Calculated properties

amorphous form of InGaZnO₄, Ga atom (bonded to 4 O; to 5 O without the defect; 3.01 Å from the defect) at an O vacancy holding one H (charge +1; as H on metal; the missing O was bonded to 1 Ga and 3 Zn; nearest metals Zn at 1.8 Å, Zn at 1.9 Å, Zn at 2.6 Å, Ga at 3.0 Å and In at 3.4 Å) by r2SCAN (remark: not checked against measurements; a learned potential made the glass; without the cell's charged background, about 0.2 eV higher per unit of positive charge; with the core hole its sign may differ) → initial-state Ga 1s binding-energy shift (relative to its element's mean in the defect-free film) 0.03 eV, initial-state Ga 1s binding-energy shift (relative to the same atom without the defect) -0.06 eV